Relaxed structures from a DFT study of Ga at the coincidence interface of Al(111) with Ti-terminated TiN(111)

They can include metastable forms and reference structures, such as a clean host or a free molecule. Learned potentials proposed many of the starting structures, and made any amorphous part.

A periodic cell (Al76GaN36Ti48), relaxed in r2SCAN with the first 37 atoms held:
161
Lattice="9.8873 2.4465 0 -7.0623 7.3394 0 0 0 23.5013" pbc="T T T"
N 0.51 1.651 18.989
N 8.289 2.084 19.009
N -2.309 2.472 18.959
N 5.453 2.889 18.996
N 2.589 3.69 18.996
N -0.232 4.516 18.959
N -3.041 5.292 18.959
N 4.726 5.708 18.989
N -5.85 6.094 19.009
N 1.867 6.548 19.009
N -0.931 7.368 18.989
N -3.736 8.148 18.996
Ti -0.648 2.906 20.138
Ti -3.495 3.637 20.138
Ti -1.439 5.737 20.138
Ti 3.514 6.868 20.136
Ti -6.95 7.361 20.136
Ti 0.68 7.838 20.136
Ti 4.964 1.277 20.159
Ti 2.175 2.038 20.159
Ti 7.121 3.331 20.173
Ti 4.229 4.073 20.159
Ti 1.371 4.913 20.173
Ti -4.187 6.482 20.173
Al 6.525 2.104 22.445
Al 3.789 2.462 22.415
Al 0.879 2.618 22.442
Al 5.379 4.905 22.442
Al 2.732 5.011 22.445
Al -1.953 7.204 22.442
Al -4.951 7.612 22.445
Al -1.913 2.465 22.463
Al -0.424 4.862 22.463
Al -3.245 4.953 22.463
Al 9.144 2.446 22.593
Al 1.126 7.108 22.593
Al 3.923 7.619 22.593
Al -0.485 1.671 1.296
Al 2.351 1.702 1.284
Al 5.165 1.66 1.288
Al -1.875 4.12 1.289
Al 0.984 4.126 1.272
Al 3.8 4.114 1.294
Al 6.584 4.091 1.284
Al -6.137 6.615 1.348
Al -3.311 6.595 1.273
Al -0.452 6.553 1.294
Al 5.195 6.584 1.306
Al 2.417 6.557 1.353
Al 0.911 8.97 1.35
Al 0.945 0.897 3.613
Al -0.469 3.322 3.583
Al 2.353 3.324 3.607
Al 5.161 3.326 3.605
Al 7.981 3.329 3.598
Al -4.695 5.79 3.598
Al -1.885 5.783 3.578
Al 0.94 5.759 3.6
Al 3.772 5.764 3.62
Al 6.586 5.772 3.586
Al -3.3 8.236 3.599
Al -0.496 8.218 3.612
Al 2.353 8.224 3.621
Al -1.904 2.547 5.902
Al 0.925 2.547 5.933
Al 6.55 2.54 5.907
Al 9.396 2.556 5.885
Al -3.3 4.982 5.905
Al -0.496 4.973 5.892
Al 2.342 4.97 5.922
Al 5.168 4.979 5.926
Al -4.718 7.446 5.921
Al -1.922 7.433 5.912
Al 0.919 7.421 5.875
Al 3.77 7.43 5.891
Al 3.742 2.54 5.957
Al 2.385 6.638 8.126
Al -6.177 6.675 8.142
Al 0.886 9.043 8.112
Al -0.564 1.737 8.21
Al 0.947 4.188 8.237
Al 6.55 4.175 8.223
Al -3.336 6.643 8.238
Ga -0.475 6.592 8.174
Al 5.192 6.69 8.207
Al 5.128 1.696 8.255
Al 2.286 1.769 8.294
Al -1.894 4.181 8.269
Al 3.792 4.204 8.271
Al 0.535 1.576 10.644
Al -2.284 2.484 10.624
Al 5.481 2.946 10.625
Al 2.531 3.665 10.621
Al -0.267 4.495 10.64
Al -3.024 5.279 10.627
Al 4.694 5.707 10.644
Al -0.886 7.407 10.634
Al -3.676 8.127 10.624
Al 8.314 2.083 10.674
Al -5.821 6.05 10.668
Al 1.872 6.538 10.687
Ti 4.974 1.252 12.848
Ti 2.151 2.049 12.847
Ti 4.252 4.092 12.847
Ti 0.033 0.011 12.869
Ti -0.675 2.865 12.863
Ti 7.088 3.284 12.862
Ti -3.51 3.686 12.86
Ti 1.434 4.904 12.862
Ti -1.386 5.732 12.855
Ti -4.206 6.543 12.86
Ti 3.553 6.944 12.873
Ti 0.732 7.77 12.866
N 1.679 0.421 14.029
N -1.147 1.236 14.025
N 6.619 1.653 14.027
N 3.793 2.462 14.026
N 0.971 3.272 14.025
N -1.857 4.094 14.017
N 5.905 4.501 14.022
N -4.683 4.908 14.024
N 3.08 5.313 14.029
N 0.26 6.135 14.023
N -2.56 6.954 14.022
N 2.38 8.169 14.032
Ti 3.322 0.831 15.239
Ti 0.5 1.646 15.24
Ti 8.269 2.057 15.243
Ti -2.326 2.461 15.238
Ti 5.441 2.872 15.239
Ti 2.614 3.686 15.239
Ti -0.211 4.505 15.238
Ti -3.037 5.315 15.237
Ti 4.732 5.721 15.239
Ti -5.859 6.128 15.244
Ti 1.905 6.543 15.243
Ti -0.917 7.36 15.238
N 0.031 0.013 16.51
N 4.97 1.245 16.509
N 2.148 2.051 16.51
N -0.678 2.87 16.499
N 7.09 3.282 16.505
N -3.509 3.683 16.498
N 4.257 4.092 16.509
N 1.432 4.909 16.505
N -1.39 5.729 16.498
N -4.21 6.535 16.506
N 3.551 6.943 16.51
N 0.73 7.769 16.51
Ti -1.145 1.235 17.78
Ti 6.621 1.66 17.776
Ti 3.79 2.462 17.777
Ti 0.968 3.274 17.774
Ti -1.86 4.093 17.763
Ti 5.904 4.5 17.774
Ti -4.693 4.902 17.779
Ti 3.069 5.315 17.777
Ti 0.258 6.141 17.779
Ti -2.565 6.952 17.773
Ti -5.383 7.751 17.777
Ti 2.377 8.17 17.784

A periodic cell (Al76GaN36Ti48), relaxed in r2SCAN with the first 37 atoms held:
161
Lattice="9.8873 2.4465 0 -7.0623 7.3394 0 0 0 23.5013" pbc="T T T"
N 0.51 1.651 18.989
N 8.289 2.084 19.009
N -2.309 2.472 18.959
N 5.453 2.889 18.996
N 2.589 3.69 18.996
N -0.232 4.516 18.959
N -3.041 5.292 18.959
N 4.726 5.708 18.989
N -5.85 6.094 19.009
N 1.867 6.548 19.009
N -0.931 7.368 18.989
N -3.736 8.148 18.996
Ti -0.648 2.906 20.138
Ti -3.495 3.637 20.138
Ti -1.439 5.737 20.138
Ti 3.514 6.868 20.136
Ti -6.95 7.361 20.136
Ti 0.68 7.838 20.136
Ti 4.964 1.277 20.159
Ti 2.175 2.038 20.159
Ti 7.121 3.331 20.173
Ti 4.229 4.073 20.159
Ti 1.371 4.913 20.173
Ti -4.187 6.482 20.173
Al 6.525 2.104 22.445
Al 3.789 2.462 22.415
Al 0.879 2.618 22.442
Al 5.379 4.905 22.442
Al 2.732 5.011 22.445
Al -1.953 7.204 22.442
Al -4.951 7.612 22.445
Al -1.913 2.465 22.463
Al -0.424 4.862 22.463
Al -3.245 4.953 22.463
Al 9.144 2.446 22.593
Al 1.126 7.108 22.593
Al 3.923 7.619 22.593
Al -0.474 1.648 1.297
Al 5.176 1.634 1.289
Al 2.363 1.677 1.288
Al -1.868 4.096 1.288
Al 0.995 4.1 1.272
Al 3.811 4.088 1.291
Al 6.594 4.065 1.279
Al -0.442 6.526 1.296
Al -6.128 6.593 1.35
Al -3.301 6.572 1.275
Al 5.205 6.561 1.301
Al 0.923 8.944 1.349
Al 2.429 6.532 1.35
Al 0.961 0.858 3.615
Al -0.453 3.283 3.579
Al 2.375 3.278 3.607
Al 5.182 3.283 3.606
Al 7.998 3.287 3.596
Al -4.682 5.749 3.595
Al -1.868 5.74 3.578
Al 0.962 5.716 3.599
Al 3.793 5.72 3.615
Al 6.601 5.73 3.577
Al -3.279 8.191 3.606
Al -0.477 8.174 3.614
Al 2.368 8.181 3.619
Al -1.884 2.485 5.89
Al 0.946 2.493 5.93
Al 6.575 2.475 5.913
Al 9.412 2.497 5.883
Al -3.282 4.927 5.891
Al -0.467 4.916 5.889
Al 2.377 4.909 5.914
Al 5.197 4.92 5.93
Al -4.696 7.393 5.916
Al -1.887 7.364 5.929
Al 0.94 7.356 5.882
Al 3.792 7.373 5.885
Al 3.774 2.479 5.967
Al -6.15 6.607 8.127
Al 2.421 6.558 8.123
Al 0.919 8.953 8.123
Al -0.545 1.665 8.202
Al 0.99 4.111 8.233
Al 6.579 4.081 8.229
Al -0.422 6.49 8.199
Al -3.313 6.593 8.234
Al 5.223 6.628 8.198
Al 5.176 1.604 8.28
Al 2.311 1.702 8.284
Ga -1.874 4.114 8.272
Al 3.829 4.133 8.278
Al 0.53 1.608 10.643
Al -2.293 2.486 10.625
Al 5.461 2.956 10.626
Al 2.53 3.676 10.625
Al -0.245 4.537 10.63
Al -3.035 5.289 10.63
Al 4.674 5.721 10.644
Al -0.894 7.424 10.644
Al -3.687 8.125 10.627
Al 8.313 2.108 10.674
Al -5.836 6.072 10.674
Al 1.84 6.561 10.675
Ti 4.969 1.259 12.849
Ti 2.147 2.057 12.849
Ti 4.25 4.1 12.849
Ti 0.029 0.023 12.871
Ti -0.68 2.877 12.856
Ti 7.083 3.291 12.863
Ti -3.514 3.692 12.855
Ti 1.433 4.915 12.864
Ti -1.39 5.741 12.856
Ti -4.211 6.55 12.863
Ti 3.548 6.953 12.871
Ti 0.729 7.779 12.871
N 1.676 0.428 14.029
N -1.151 1.246 14.024
N 6.615 1.66 14.029
N 3.789 2.469 14.028
N 0.967 3.28 14.024
N -1.861 4.101 14.015
N 5.902 4.508 14.023
N -4.687 4.914 14.024
N 3.078 5.32 14.029
N 0.257 6.142 14.024
N -2.564 6.96 14.024
N 2.377 8.178 14.032
Ti 3.319 0.837 15.24
Ti 0.497 1.652 15.239
Ti 8.267 2.063 15.244
Ti -2.328 2.467 15.236
Ti 5.439 2.877 15.24
Ti 2.611 3.692 15.24
Ti -0.214 4.51 15.237
Ti -3.039 5.32 15.236
Ti 4.729 5.727 15.239
Ti -5.862 6.134 15.244
Ti 1.903 6.548 15.244
Ti -0.92 7.365 15.24
N 0.029 0.017 16.51
N 4.968 1.248 16.51
N 2.146 2.055 16.51
N -0.68 2.874 16.498
N 7.088 3.286 16.506
N -3.511 3.686 16.498
N 4.255 4.095 16.51
N 1.43 4.913 16.505
N -1.392 5.732 16.498
N -4.212 6.539 16.506
N 3.549 6.947 16.51
N 0.728 7.773 16.51
Ti -1.146 1.237 17.779
Ti 6.62 1.662 17.777
Ti 3.789 2.464 17.777
Ti 0.967 3.275 17.774
Ti -1.861 4.094 17.763
Ti 5.903 4.502 17.774
Ti -4.693 4.904 17.779
Ti 3.069 5.316 17.777
Ti 0.257 6.142 17.779
Ti -2.565 6.953 17.774
Ti -5.384 7.753 17.777
Ti 2.377 8.172 17.784

A slab (Al77GaN36Ti48, net moment 5.9 μB), relaxed in r2SCAN with the first 37 atoms held:
162
Lattice="9.8873 2.4465 0 -7.0623 7.3394 0 0 0 34.39" pbc="T T F"
N 0.51 1.651 12.613
N 8.289 2.085 12.632
N -2.309 2.472 12.582
N 5.453 2.889 12.619
N 2.589 3.69 12.619
N -0.232 4.516 12.582
N -3.04 5.293 12.582
N 4.727 5.708 12.613
N -5.85 6.095 12.632
N 1.868 6.548 12.632
N -0.93 7.368 12.613
N -3.735 8.148 12.619
Ti 4.965 1.277 13.782
Ti 2.176 2.038 13.782
Ti -0.648 2.907 13.762
Ti 7.121 3.331 13.797
Ti -3.494 3.637 13.762
Ti 4.229 4.073 13.782
Ti 1.372 4.914 13.797
Ti -1.438 5.737 13.762
Ti -4.186 6.482 13.797
Ti 3.514 6.868 13.76
Ti -6.95 7.361 13.76
Ti 0.68 7.838 13.76
Al 3.79 2.463 16.039
Al 6.525 2.105 16.068
Al -1.913 2.465 16.087
Al 0.879 2.618 16.066
Al -0.423 4.862 16.087
Al 5.38 4.905 16.066
Al -3.244 4.954 16.087
Al 2.732 5.011 16.068
Al -1.952 7.204 16.066
Al -4.95 7.612 16.068
Al 9.144 2.447 16.217
Al 1.126 7.108 16.217
Al 3.923 7.62 16.217
Ga 3.32 0.83 4.504
Ti 0.045 0.023 6.49
Ti 4.964 1.242 6.506
Ti 2.145 2.054 6.505
Ti -0.675 2.878 6.496
Ti 7.086 3.27 6.495
Ti -3.519 3.69 6.495
Ti 4.253 4.073 6.488
Ti 1.429 4.902 6.496
Ti -1.404 5.743 6.489
Ti -4.213 6.545 6.507
Ti 3.563 6.946 6.496
Ti 0.725 7.775 6.497
N -1.15 1.24 7.634
N 6.623 1.652 7.649
N 0.961 3.284 7.649
N -1.862 4.096 7.632
N 5.907 4.5 7.635
N -4.689 4.901 7.647
N 3.08 5.316 7.636
N 0.257 6.137 7.634
N 2.379 8.172 7.635
N 1.671 0.423 7.659
N 3.79 2.464 7.661
N -2.566 6.949 7.658
Ti 3.319 0.832 8.874
Ti 0.494 1.653 8.866
Ti 8.268 2.057 8.858
Ti -2.329 2.461 8.854
Ti 5.445 2.87 8.868
Ti 2.606 3.69 8.868
Ti -0.214 4.507 8.855
Ti -3.044 5.311 8.863
Ti 4.728 5.72 8.857
Ti -5.862 6.123 8.867
Ti 1.904 6.543 8.858
Ti -0.914 7.364 8.866
N 0.031 0.015 10.132
N 4.971 1.245 10.138
N 2.143 2.055 10.139
N -0.681 2.872 10.123
N 7.092 3.283 10.129
N -3.511 3.68 10.123
N 4.256 4.09 10.133
N 1.43 4.914 10.129
N -1.393 5.731 10.122
N -4.215 6.533 10.134
N 3.548 6.943 10.133
N 0.731 7.77 10.133
Ti -1.146 1.236 11.401
Ti 6.621 1.66 11.401
Ti 3.79 2.462 11.401
Ti 0.968 3.275 11.398
Ti -1.86 4.093 11.384
Ti 5.904 4.5 11.396
Ti -4.693 4.903 11.403
Ti 3.071 5.315 11.399
Ti 0.258 6.141 11.401
Ti -2.565 6.953 11.397
Ti -5.383 7.753 11.4
Ti 2.377 8.171 11.406
Al -0.464 1.649 18.426
Al 5.185 1.634 18.418
Al 2.377 1.672 18.416
Al -1.859 4.095 18.412
Al 0.998 4.096 18.403
Al 3.814 4.091 18.42
Al 6.601 4.071 18.409
Al -0.437 6.524 18.423
Al -3.287 6.564 18.404
Al 5.213 6.559 18.426
Al 2.43 6.534 18.479
Al -6.113 6.59 18.48
Al 0.932 8.953 18.482
Al 0.962 0.854 20.743
Al -0.448 3.287 20.702
Al 2.38 3.286 20.735
Al 5.194 3.285 20.735
Al 8.01 3.287 20.724
Al -4.675 5.742 20.724
Al -1.866 5.732 20.703
Al 0.963 5.72 20.726
Al 3.802 5.726 20.748
Al 6.614 5.729 20.704
Al -3.278 8.187 20.734
Al -0.467 8.17 20.742
Al 2.377 8.178 20.751
Al -1.873 2.485 23.02
Al 0.947 2.489 23.045
Al 6.596 2.477 23.047
Al 9.422 2.494 23.035
Al -3.282 4.929 23.023
Al -0.458 4.921 23.017
Al 2.376 4.926 23.048
Al 5.198 4.932 23.046
Al -4.7 7.388 23.05
Al -1.874 7.366 23.043
Al 0.954 7.361 23.033
Al 3.791 7.38 23.037
Al 3.777 2.483 23.068
Al -0.526 1.676 25.346
Al -1.871 4.115 25.343
Al 0.975 4.114 25.326
Al 6.59 4.104 25.334
Al -0.429 6.502 25.334
Al -6.154 6.632 25.329
Al -3.297 6.583 25.332
Al 2.435 6.566 25.324
Al 0.914 8.949 25.32
Al 5.174 1.622 25.372
Al 2.335 1.709 25.37
Al 3.829 4.126 25.376
Al 5.223 6.629 25.362
Al 0.756 1.371 27.715
Al -2.078 2.449 27.663
Al 5.453 3.064 27.697
Al 2.424 3.585 27.683
Al -0.305 4.753 27.66
Al -3.115 5.139 27.672
Al 4.442 5.61 27.745
Al -0.802 7.684 27.729
Al -3.542 8.097 27.684
Al 8.429 2.139 27.896
Al 1.798 6.607 27.916
Al 4.1 8.384 27.878

A slab (Al77GaN36Ti48, net moment 6.1 μB), relaxed in r2SCAN with the first 37 atoms held:
162
Lattice="9.8873 2.4465 0 -7.0623 7.3394 0 0 0 34.39" pbc="T T F"
N 0.51 1.651 12.613
N 8.289 2.085 12.632
N -2.309 2.472 12.582
N 5.453 2.889 12.619
N 2.589 3.69 12.619
N -0.232 4.516 12.582
N -3.04 5.293 12.582
N 4.727 5.708 12.613
N -5.85 6.095 12.632
N 1.868 6.548 12.632
N -0.93 7.368 12.613
N -3.735 8.148 12.619
Ti 4.965 1.277 13.782
Ti 2.176 2.038 13.782
Ti -0.648 2.907 13.762
Ti 7.121 3.331 13.797
Ti -3.494 3.637 13.762
Ti 4.229 4.073 13.782
Ti 1.372 4.914 13.797
Ti -1.438 5.737 13.762
Ti -4.186 6.482 13.797
Ti 3.514 6.868 13.76
Ti -6.95 7.361 13.76
Ti 0.68 7.838 13.76
Al 3.79 2.463 16.039
Al 6.525 2.105 16.068
Al -1.913 2.465 16.087
Al 0.879 2.618 16.066
Al -0.423 4.862 16.087
Al 5.38 4.905 16.066
Al -3.244 4.954 16.087
Al 2.732 5.011 16.068
Al -1.952 7.204 16.066
Al -4.95 7.612 16.068
Al 9.144 2.447 16.217
Al 1.126 7.108 16.217
Al 3.923 7.62 16.217
Ga -1.863 4.099 4.462
Ti 0.03 0.023 6.492
Ti 4.974 1.24 6.49
Ti 2.138 2.051 6.49
Ti -0.696 2.885 6.52
Ti 7.089 3.299 6.492
Ti -3.491 3.692 6.521
Ti 4.257 4.102 6.491
Ti 1.417 4.904 6.493
Ti -1.395 5.709 6.521
Ti -4.2 6.529 6.494
Ti 3.555 6.941 6.492
Ti 0.721 7.768 6.493
N 1.676 0.419 7.636
N -1.152 1.233 7.643
N 6.617 1.655 7.636
N 3.79 2.464 7.637
N 0.972 3.278 7.644
N 5.904 4.496 7.644
N -4.692 4.912 7.643
N 3.076 5.316 7.636
N 0.264 6.139 7.643
N -2.57 6.955 7.644
N 2.377 8.172 7.635
N -1.86 4.094 7.697
Ti 3.316 0.832 8.859
Ti 0.498 1.646 8.86
Ti 8.263 2.055 8.858
Ti -2.33 2.456 8.87
Ti 5.439 2.868 8.859
Ti 2.614 3.689 8.859
Ti -0.206 4.507 8.87
Ti -3.044 5.321 8.87
Ti 4.728 5.723 8.86
Ti -5.863 6.133 8.857
Ti 1.907 6.542 8.858
Ti -0.919 7.361 8.86
N 0.028 0.014 10.132
N 4.967 1.245 10.133
N 2.146 2.053 10.133
N -0.677 2.869 10.129
N 7.088 3.278 10.132
N -3.513 3.682 10.129
N 4.257 4.091 10.133
N 1.435 4.913 10.132
N -1.391 5.731 10.129
N -4.217 6.538 10.132
N 3.549 6.946 10.133
N 0.73 7.77 10.133
Ti -1.145 1.235 11.402
Ti 6.62 1.659 11.399
Ti 3.79 2.462 11.399
Ti 0.969 3.273 11.398
Ti -1.86 4.094 11.386
Ti 5.902 4.499 11.397
Ti -4.694 4.904 11.403
Ti 3.071 5.315 11.399
Ti 0.259 6.143 11.403
Ti -2.565 6.954 11.397
Ti -5.384 7.753 11.399
Ti 2.377 8.171 11.404
Al -0.464 1.649 18.427
Al 5.185 1.634 18.418
Al 2.376 1.672 18.416
Al -1.859 4.095 18.412
Al 0.998 4.096 18.403
Al 3.814 4.091 18.42
Al 6.601 4.071 18.409
Al -0.437 6.525 18.423
Al -3.287 6.564 18.404
Al 5.213 6.56 18.426
Al 2.43 6.535 18.479
Al -6.113 6.591 18.48
Al 0.932 8.953 18.482
Al 0.962 0.855 20.743
Al -0.448 3.287 20.702
Al 2.38 3.286 20.735
Al 5.194 3.285 20.734
Al 8.01 3.288 20.724
Al -4.675 5.742 20.724
Al -1.866 5.733 20.703
Al 0.963 5.721 20.726
Al 3.802 5.726 20.747
Al 6.614 5.73 20.703
Al -3.278 8.187 20.733
Al -0.467 8.17 20.742
Al 2.377 8.179 20.751
Al -1.873 2.485 23.02
Al 0.947 2.49 23.045
Al 6.595 2.477 23.047
Al 9.422 2.494 23.035
Al -3.283 4.93 23.023
Al -0.458 4.922 23.017
Al 2.376 4.927 23.048
Al 5.198 4.932 23.046
Al -4.701 7.388 23.05
Al -1.874 7.367 23.043
Al 0.954 7.361 23.033
Al 3.791 7.381 23.037
Al 3.777 2.484 23.068
Al -0.527 1.676 25.346
Al -1.871 4.116 25.343
Al 0.974 4.114 25.325
Al 6.59 4.104 25.334
Al -0.43 6.502 25.334
Al -6.154 6.633 25.329
Al -3.297 6.584 25.332
Al 2.434 6.566 25.323
Al 0.914 8.949 25.32
Al 5.174 1.622 25.372
Al 2.334 1.709 25.369
Al 3.829 4.126 25.376
Al 5.223 6.629 25.362
Al 0.755 1.371 27.714
Al -2.078 2.449 27.662
Al 5.453 3.064 27.697
Al 2.423 3.585 27.683
Al -0.306 4.754 27.659
Al -3.115 5.14 27.671
Al 4.441 5.61 27.745
Al -0.803 7.684 27.729
Al -3.542 8.098 27.683
Al 8.428 2.139 27.895
Al 1.798 6.608 27.915
Al 4.099 8.384 27.877

A slab (Al76GaN36Ti48, net moment 5.9 μB), relaxed in r2SCAN with the first 37 atoms held:
161
Lattice="9.8873 2.4465 0 -7.0623 7.3394 0 0 0 34.39" pbc="T T F"
N 0.51 1.651 12.613
N 8.289 2.085 12.632
N -2.309 2.472 12.582
N 5.453 2.889 12.619
N 2.589 3.69 12.619
N -0.232 4.516 12.582
N -3.04 5.293 12.582
N 4.727 5.708 12.613
N -5.85 6.095 12.632
N 1.868 6.548 12.632
N -0.93 7.368 12.613
N -3.735 8.148 12.619
Ti 4.965 1.277 13.782
Ti 2.176 2.038 13.782
Ti -0.648 2.907 13.762
Ti 7.121 3.331 13.797
Ti -3.494 3.637 13.762
Ti 4.229 4.073 13.782
Ti 1.372 4.914 13.797
Ti -1.438 5.737 13.762
Ti -4.186 6.482 13.797
Ti 3.514 6.868 13.76
Ti -6.95 7.361 13.76
Ti 0.68 7.838 13.76
Al 3.79 2.463 16.039
Al 6.525 2.105 16.068
Al -1.913 2.465 16.087
Al 0.879 2.618 16.066
Al -0.423 4.862 16.087
Al 5.38 4.905 16.066
Al -3.244 4.954 16.087
Al 2.732 5.011 16.068
Al -1.952 7.204 16.066
Al -4.95 7.612 16.068
Al 9.144 2.447 16.217
Al 1.126 7.108 16.217
Al 3.923 7.62 16.217
Ga 1.905 6.542 4.503
Ti 4.974 1.249 6.495
Ti 2.133 2.06 6.494
Ti -0.673 2.87 6.495
Ti 7.077 3.273 6.495
Ti -3.513 3.697 6.495
Ti 4.244 4.11 6.487
Ti 1.437 4.913 6.506
Ti -1.368 5.733 6.489
Ti -4.212 6.533 6.496
Ti 3.55 6.947 6.507
Ti -7.045 7.337 6.491
Ti 0.731 7.763 6.507
N 1.672 0.421 7.636
N -1.152 1.238 7.634
N 6.611 1.655 7.649
N 3.788 2.465 7.637
N 0.963 3.272 7.648
N -1.859 4.095 7.632
N 5.907 4.503 7.635
N -4.68 4.91 7.647
N -2.565 6.95 7.635
N 3.082 5.316 7.66
N 0.257 6.135 7.657
N 2.377 8.173 7.658
Ti 3.318 0.832 8.858
Ti 0.496 1.644 8.857
Ti 8.259 2.059 8.867
Ti -2.329 2.461 8.854
Ti 5.436 2.874 8.859
Ti 2.608 3.682 8.868
Ti -0.211 4.498 8.863
Ti -3.037 5.318 8.855
Ti 4.735 5.727 8.865
Ti -5.856 6.129 8.867
Ti 1.904 6.543 8.873
Ti -0.922 7.366 8.865
N 0.028 0.012 10.132
N 4.966 1.245 10.133
N 2.145 2.05 10.134
N -0.68 2.869 10.123
N 7.088 3.284 10.129
N -3.508 3.683 10.123
N 4.255 4.095 10.133
N 1.43 4.909 10.134
N -1.389 5.73 10.123
N -4.212 6.537 10.129
N 3.552 6.945 10.138
N 0.726 7.772 10.138
Ti -1.145 1.236 11.401
Ti 6.62 1.66 11.4
Ti 3.79 2.462 11.401
Ti 0.968 3.273 11.398
Ti -1.861 4.093 11.384
Ti 5.904 4.499 11.396
Ti -4.692 4.904 11.403
Ti 3.07 5.315 11.4
Ti 0.258 6.141 11.402
Ti -2.565 6.952 11.396
Ti -5.383 7.753 11.399
Ti 2.377 8.171 11.406
Al -0.454 1.648 18.432
Al 5.193 1.632 18.421
Al 2.38 1.669 18.422
Al -1.856 4.093 18.424
Al 0.997 4.099 18.412
Al 3.818 4.089 18.42
Al 6.611 4.07 18.411
Al -0.432 6.523 18.431
Al -3.283 6.559 18.41
Al 5.216 6.556 18.431
Al 2.432 6.531 18.483
Al -6.105 6.586 18.484
Al 0.94 8.952 18.486
Al -0.449 3.289 20.717
Al 2.382 3.29 20.742
Al 5.203 3.279 20.733
Al 8.019 3.285 20.737
Al -4.669 5.729 20.74
Al -1.863 5.728 20.719
Al 0.963 5.725 20.746
Al 6.624 5.723 20.72
Al -3.275 8.176 20.738
Al 0.964 0.85 20.76
Al 3.806 5.722 20.751
Al -0.46 8.168 20.754
Al 2.375 8.175 20.763
Al 0.952 2.48 23.041
Al 3.778 2.475 23.047
Al -0.454 4.925 23.046
Al 5.197 4.923 23.045
Al -1.856 7.371 23.049
Al 3.796 7.372 23.031
Al -1.87 2.496 23.061
Al 6.608 2.484 23.057
Al 9.437 2.499 23.062
Al -3.264 4.919 23.052
Al 2.352 4.916 23.053
Al -4.673 7.366 23.052
Al 0.949 7.367 23.064
Al 2.356 1.674 25.343
Al 5.19 1.66 25.336
Al 3.757 4.109 25.324
Al 6.599 4.114 25.336
Al -6.098 6.582 25.342
Al 2.392 6.567 25.316
Al 5.206 6.562 25.331
Al -0.477 1.707 25.378
Al -1.858 4.128 25.436
Al 0.914 4.112 25.396
Al -3.261 6.533 25.358
Al -0.484 6.54 25.397
Al 0.964 9.005 25.35
Al 0.916 0.923 27.643
Al 2.361 3.314 27.646
Al 5.154 3.299 27.645
Al 6.585 5.71 27.648
Al -4.65 5.783 27.644
Al 1.075 5.825 27.615
Al 3.844 5.766 27.633
Al -3.269 8.184 27.633
Al 8.005 3.286 27.661
Al -0.44 8.192 27.663
Al 2.453 8.214 27.659
